SiMe2(NMe2)2 adsorbed on amorphous Si3N4 with 4.3 NH2 and 4.3 NH per nm², coverage 0.86 per nm², intact by rev-vdW-DF2//r2SCAN+rVV10 (remark: not checked against measurements; one small patch, and a learned potential made the glass; the surface is metastable, as it has a lower form) → adsorption energy (negative if bound) -0.66 eV